Compound, Symmetry, Functional, Remark, Mixing enthalpy with respect to P-62m CaAs and P-62m BaAs [meV per atom]
BaCa5As6, Amm2, SCAN+rVV10, doubtful: it includes the strain energy of another functional's geometry, 43.06